transition-state theory on rev-vdW-DF2//r2SCAN+rVV10 (no better than guessing on published processes) gives the initial uptake of HfCl4 after the inhibitor 1,2,4-triazole (100 Pa; a layer with a one-molecule gap in each cell wherever it stays) on bare Cu(111) vs. a-SiO2 (4.1 OH/nm²) (precursor pressure of 10 Pa) (remark: this method missed its lab check on sticking probabilities; first steps on ideal surfaces, not a film's selectivity; one patch of a glass that a learned potential made; the slab has a lower form; this approach missed its lab check on selectivity; uptake on Cu(111) may be too high) a log10 of the uptake rate on Cu(111) over that on SiO2 (150 °C) of -0.6.